Computed values

r²SCAN gives monoclinic Al3 Ga5 Ge1 O14 [C2/m] a mass density of 5.13 g/cc, an energy above the convex hull of competing phases of 7 meV atom⁻¹ and an E_coh of 5.43 eV/atom.
r2SCAN+rVV10 predicts that monoclinic As1 Ga1 Ru2 [P2₁] has a mass density of 10.09 g/cc, an energy above the convex hull of competing phases of 56 meV atom⁻¹ and an E_coh of 5.16 eV/atom.
r²SCAN gives Zr8O2N7 [R-3m] a mass density of 6.79 g/cc, an energy above the convex hull of competing phases of 207 meV atom⁻¹, an E_coh of 7.05 eV/atom and a density of states at the Fermi level of 0.25 per eV per atom.
r2SCAN+U predicts that tetragonal Ag1 Ba2 O6 W1 [I4/m] has a mass density of 7.54 g/cc, an energy above the convex hull of competing phases of 43 meV atom⁻¹ and a density of states at the Fermi level of 0.11 per eV per atom.
r²SCAN predicts that double perovskite Ca₂GaNbO₆ has a mass density of 4.91 g/cc, an energy above the convex hull of competing phases of -14 meV atom⁻¹ and an E_coh of 6.02 eV/atom.
r2SCAN+rVV10 gives In13Ga3Sb22 [P3m1] (no spin) a mass density of 5.81 g/cc, an E_coh of 2.89 eV/atom and a density of states at the Fermi level of 0.058 per eV per atom.
r²SCAN predicts that tetragonal B3 Ba1 Co3 F1 Gd1 [P4/nmm] has a mass density of 7.11 g/cc, an energy above the convex hull of competing phases of 46 meV atom⁻¹, an E_coh of 5.40 eV/atom and a density of states at the Fermi level of 0.32 per eV per atom.
r²SCAN predicts that orthorhombic Ag1 Pt3 [Cmmm] has a mass density of 18.44 g/cc, an energy above the convex hull of competing phases of 6 meV atom⁻¹, an E_coh of 5.01 eV/atom and a density of states at the Fermi level of 0.80 per eV per atom.
r²SCAN gives tetragonal Ge1 Sb1 Ti1 [P4/nmm] a mass density of 7.13 g/cc, an energy above the convex hull of competing phases of -3 meV atom⁻¹, an E_coh of 4.15 eV/atom and a density of states at the Fermi level of 0.41 per eV per atom.
r²SCAN predicts that orthorhombic Al4 Ba1 Cu9 [Ima2] has a mass density of 6.50 g/cc, an energy above the convex hull of competing phases of 20 meV atom⁻¹, an E_coh of 3.88 eV/atom and a density of states at the Fermi level of 0.39 per eV per atom.
In experiments on Ga1 N1 (P63mc), the cohesive energy is 4.48 eV per atom (printed per chemical bond, four bonds per atom pair). In experiments on Ga1 N1 (zincblende, wurtzite), the density is 6.1 g/cm³ (300 K). r²SCAN predicts that hexagonal Ga1 N1 [P6₃/mmc] has a mass density of 6.20 g/cc, an energy above the convex hull of competing phases of 249 meV atom⁻¹ and an E_coh of 4.22 eV/atom.
r²SCAN gives K2BiNbO6 [Fm-3m] a mass density of 5.84 g/cc, an energy above the convex hull of competing phases of 30 meV atom⁻¹ and an E_coh of 4.75 eV/atom.